Calculated properties

We ran r²SCAN on a Zn atom (bonded to 4 O; 3.78 Å from the defect) at interstitial H (charge -1; as H on metal; nearest metals Zn at 1.7 Å, Zn at 1.8 Å, Zn at 2.2 Å, Zn at 2.7 Å and Zn at 2.7 Å) in a-In-Zn-O (cation ratio In:Zn = 1:5) (remark: such values missed their lab check; a learned potential made the glass; usually not the lowest form at this charge) and found that its ⁶⁷Zn quadrupolar coupling constant C_Q is 9.9 MHz and its EFG asymmetry parameter η is 0.78.
We ran HSE06-D3//r²SCAN+rVV10 on HBr adsorbed on bare anatase TiO2(001) (coverage 0.78 per nm², reacted: split into Br (on Ti) and H (on O), 1 Br-H bond opened) (remark: not checked against measurements; the real surface's reconstruction is left out; the surface is metastable, as it has a lower form; other products may be lower) and found that its reactive adsorption energy relative to the gas-phase molecule (negative = exothermic) is -2.50 eV.
We ran HSE06 on diffusion of the F_O-V_O complex in cubic yttrium oxide (space group Ia-3) (path: the lowest for long-range travel, charge +3) (remark: the pair may not be bound; not checked against measurements) and found that its migration barrier Em is 1.11 eV.
We ran B3LYP-D4/C-PCM with no outer waters on [La(C6H6O7)(H2O)7]⁺(aq) (capped square antiprismatic, singlet, ligand bound by 2 carboxyl O, protonated at alcohol O and carboxyl O; ligand, in any protonation state: citrate) and found that its bond distance from lanthanum to the nearest carboxyl oxygen of the ligand is 2.525 Å, its longest La–O coordination bond length to a carboxyl donor atom is 2.578 Å, its shortest bond distance between lanthanum and an aqua ligand is 2.654 Å and its longest La–water bond distance is 2.796 Å.